Calculated properties

| formula | space group | case | method | remark | result |
|---|---|---|---|---|---|
| LaCuOS (lanthanum copper oxysulfide) | P4/nmm | at the lattice parameters of LaCuOSe | r2SCAN | - | static relative permittivity 34.1 |
| C4 N5 Se3 | P-1 | at 4.5 gigapascals | r²SCAN+D3(BJ) | - | N(E) within ~0.4 eV of E<sub>F</sub> 0.149 states/eV per atom |
| Al5 Hf1 Ni2 | I4/mmm | -1.5% (001) biaxial strain | HSE06 | - | N(E) within ~0.2 eV of E<sub>F</sub> 0.210 states/eV per atom |
| C<sub>8</sub>H<sub>6</sub>N<sub>2</sub>O<sub>2</sub>Se<sub>4</sub> | P-1 | +1.6% equibiaxial strain in (100), other strain components zero | r²SCAN+D3(BJ) | doubtful | conduction-band effective mass 0.77 m_0 |